Calculated properties

Crystal	Symmetry	Case	Theory	Remark	Result
InAgAu2Ni	P3m1	-	PBEsol	without LO-TO splitting	ω_max(Γ) 204 1/cm
Cs2SeI4	I4/mmm	+2.4% biaxial strain in the (001) plane	PBEsol	-	static dielectric constant ε_0 7